InP(110) (clean surface), surface In atom (bonded to 3 P, and to F of the adsorbate; 0.4 Å below the adsorbate-free surface's top heavy atom; one of 2 alike) beside reacted SF6 (split into F3S (with no bond to the surface), 2 × F (on In) and F (on P)), coverage 0.68 per nm² by r2SCAN ΔSCF on r2SCAN+rVV10 geometries (remark: its lab check passed, but had no case like this; other products may be lower) → core-level In 3d5/2 binding-energy shift (relative to the substrate's own line) 0.20 eV, initial-state part of the In 3d5/2 shift (relative to the substrate's own line) -0.12 eV, final-state (screening) part of the In 3d5/2 shift (relative to the substrate's own line) 0.32 eV
InAs(110) (clean surface), surface In atom (bonded to 3 As, and to S of the adsorbate; 0.2 Å below the adsorbate-free surface's top heavy atom) beside the adsorbed product of the step H2S → SH* + H* (H2S dissociates at a bond to H), coverage 0.64 per nm² by HSE06 ΔSCF on r2SCAN+rVV10 geometries (remark: its lab check passed, but had no case like this; the product may have lower forms) → core-level In 3d5/2 binding-energy shift (relative to the substrate's own line) -0.05 eV